Computed values

- amorphous In-Ga oxide (In:Ga = 2:1), O atom (bonded to 2 In and 2 Ga; 3.50 Å from the defect) at interstitial H (charge -1; as a hydroxyl; nearest metals Ga at 2.5 Å, In at 2.7 Å, In at 2.8 Å, In at 3.0 Å and In at 3.1 Å): r2SCAN (remark: such values missed their lab check; a learned potential made the glass; it may ionize in a larger cell; metals trap two of the electrons, and in HSE06 such forms are almost never as stable as charge +1; includes a lasting rearrangement of the glass) ¹⁷O quadrupole coupling C_Q (eQV_zz/h) -2.24 MHz, asymmetry parameter η of the electric field gradient tensor 0.81